Computed values

gas-phase dissociation InMe2(SH) → InMe2 + SH by r²SCAN-D4//ωB97X-D3(BJ) (remark: not checked against measurements) -> bond dissociation energy at 0 K 3.31 eV
gas-phase dissociation HfEt(NMe2)3 → HfEt(NMe2)2 + NMe2 by ωB97M-V//ωB97X-D3(BJ) (remark: not checked against measurements) -> bond dissociation energy at 0 K 4.28 eV